First-principles data

Q: What does TASK give for an O vacancy near the interface of SiO2 on Si0.75Ge0.25(110) strained to Si (0.7 Å into the amorphous SiO2 from interface 1, at a site bonded to 2 Si) (remark: one site in one model; shallow levels aren't counted)?
A: The sole stable charge state within the Si0.75Ge0.25 band gap is 0.00 e.